Simulation summary

Formula & System & Method & Remark & Result \\
\hline
β-Ga$_{2}$O$_{3}$ (C2/m) with 8.33% As occupancy of the Ga sublattice (N_As = 3.2×10²¹ cm⁻³) & periodically repeated neutral dopants, site with 6 O neighbors and point symmetry m, r2SCAN lattice constants of the pristine host, no SOC & TASK on r2SCAN geometries & not checked against measurements & calculated mean energy of the in-gap impurity band above the valence band maximum 2.00 eV; calculated lower edge of the in-gap impurity band relative to the VBM 1.52 eV; calculated high-energy edge of the impurity band in the forbidden gap, measured from the top of the valence band 2.19 eV; fractional occupation of the impurity band in the band gap 100 %; fraction of the in-gap impurity band localized on As 30 %; weight of the in-gap impurity band on the neighbors of As 59 % \\
GaSb (F-43m) at 6.25% C occupancy of the Ga site (1.1×10²¹ C atoms per cm³) & ordered neutral dopants, r2SCAN+rVV10 lattice parameters of the pristine host, spin-orbit coupling neglected & r²SCAN & not checked against measurements; its carriers are neither clearly free nor bound & calculated mean energy of the in-gap impurity band above the valence band maximum 0.50 eV; calculated lower edge of the in-gap impurity band relative to the VBM -0.10 eV; calculated high-energy edge of the impurity band in the forbidden gap, measured from the top of the valence band 0.69 eV; fractional occupation of the impurity band in the band gap 50 %; fraction of the in-gap impurity band localized on C 13 %; weight of the in-gap impurity band on the neighbors of C 38 % \\
zinc-blende SiC (3C, F-43m) containing 7.6×10²⁰ Mg atoms/cm³ in place of 1.56% of the C atoms & without spin-orbit coupling, r2SCAN cell size and shape kept as before doping, periodically spaced neutral dopants, local point group 3m & TASK on r2SCAN geometries & not checked against measurements; another form is close in energy, and other methods may prefer it & calculated mean energy of the in-gap impurity band above the valence band maximum 1.43 eV; calculated lower edge of the in-gap impurity band relative to the VBM 1.17 eV; calculated high-energy edge of the impurity band in the forbidden gap, measured from the top of the valence band 1.64 eV; fractional occupation of the impurity band in the band gap 100 %; fraction of the in-gap impurity band localized on Mg 4 %; weight of the in-gap impurity band on the neighbors of Mg 40 % \\